Computed values

* TeO2 (space group C2): DFT (r2SCAN) compression modulus 29 GPa; vs expt.: TeO2 (tetragonal, P41212): bulk modulus 47.35 GPa (298 K, adiabatic, Hill average from single-crystal constants, ultrasonic pulse)